Computed values

Ti₃SiC₂ (titanium carbosilicide) (space group P6₃/mmc), O bound to the C vacancy, O at a site neighboring 6 Ti; PBEsol on rescaled r2SCAN geometries (remark: not checked against measurements; the lowest interstitial has a host atom off its site, which may take a high barrier to reach); interstitial O–vacancy binding energy without zero-point correction (positive = attractive): 3.39 eV; energy released when the vacancy captures an interstitial O atom (positive if exothermic, with r²SCAN zero-point correction): 3.37 eV